Calculated properties

Al on Ti's site in amorphous Ru50Ti50, mean over sites by PBEsol on r²SCAN geometries (remark: not checked against measurements; a learned potential made the glass; only 1 site gave a value) => E_f of the substitutional defect relative to bulk Al and bulk Ti -0.24 eV
(0001)-oriented β-Si3N4 with surface concentrations of 6.0 × 10¹⁴ NH2/cm² and 6.0 × 10¹⁴ NH/cm², Si atom (bonded to 4 F, and to N of the surface) of intact adsorbed SiF4, surface concentration Γ = 0.67 nm⁻² by PBEsol ΔSCF on r²SCAN+rVV10 geometries (remark: not checked against measurements) => Si 2p3/2 XPS peak shift in binding energy, referenced to Si with 4 bonded F neighbours in SiF4 vapour -4.18 eV
scission of CH3F* into CH3* and F* on Si-terminated MnP-type RhSi(011) (cell axes ordered b < a < c) by rev-vdW-DF2 (remark: a structure isn't fully relaxed) => d(C–F) at the transition state for the bond being cleaved 1.92 Å, transition-state imaginary-mode wavenumber with immobile slab atoms, sign dropped 354 cm⁻¹, total net Bader charge of the adsorbed species in the TS geometry -0.45 e, ZPE difference between transition state and initial state -0.10 eV
neutral Be atom interacting with a neutral Zr atom in vacuum, ΔE = E_pair − ΣE_atom, lowest electronic state identified by scalar-relativistic CCSD(T) (remark: not checked against measurements) => interatomic potential energy U(r) at r = 0.8 Å 87.58 eV, interatomic potential energy U(r) at r = 0.9 Å 55.34 eV, interatomic potential energy U(r) at r = 1 Å 34.80 eV, interatomic potential energy U(r) at r = 1.1 Å 21.97 eV, interatomic potential energy U(r) at r = 1.2 Å 14.09 eV, interatomic potential energy U(r) at r = 1.3 Å 9.302 eV
interstitial H segregated to the RuAl(110)/TiN(111) interface with Ti termination of the TiN, area per solute 1.64 nm², supercell with 13:21 surface cells, rotation angle 11.3°, in-plane strains in TiN of 1.7% and -1.2% by RPBE (remark: the same calculation in r2SCAN missed its lab check; an idealized interface, with no sites tried inside the TiN; the conductor would break within itself first) => ΔW_sep per solute atom (Rice-Wang), solute on the RuAl fracture surface, negative for embrittlement -0.45 eV
a-SiO2 (4.1 OH/nm²), reaction O-[C3H9Si]* + MoOF4 → O-MoOF3* + [C3H9Si]F at a full inhibitor layer of (dimethylamino)trimethylsilane (bound by SiMe3(NMe2) + H* → SiC3H9* + C2H7N; 2.8 per nm²), 1.45 nm² of surface per supercell by HSE06-D3(BJ)//r²SCAN+rVV10 (remark: not checked against measurements; one patch of a glass that a learned potential made; the slab has a lower form) => ΔE_rxn (separated reactants → adsorbed products) -0.85 eV
molybdenum-doped tetragonal ZrO2 (P42/nmc), 12.5% of cation sites occupied by Mo, with compensating vacancies on 6.25% of cation sites, cell and ions relaxed to zero stress, single Zr26Mo4O64 SQS cell by LDA (remark: not checked against measurements; the tetragonal cell is distorted, and is tetragonal only on average) => minimum pseudocubic lattice parameter 5.045 Å, intermediate pseudocubic lattice parameter 5.052 Å, largest of the three pseudocubic cell lengths 5.120 Å
amorphous phase of In-Ga-Zn-O with 1:4:1 cation stoichiometry, O atom (bonded to 1 In and 2 Ga; 2.86 Å from the defect) at an O vacancy holding two H (charge 0; as two H on metals; the missing O was bonded to 1 In and 2 Ga; nearest metals Ga at 2.1 Å, Ga at 2.4 Å, In at 2.5 Å, Ga at 2.9 Å and Ga at 3.3 Å) by r2SCAN (remark: such values missed their lab check; a learned potential made the glass) => ¹⁷O quadrupolar coupling constant C_Q 5.85 MHz, quadrupolar asymmetry parameter ηQ 0.60